Computed values

Within r2SCAN+rVV10, CaScSb2 (I4/mmm, No. 139) (+1.2% biaxial strain in the (001) plane) is found to have a V/N of 28.5 Å³ per atom.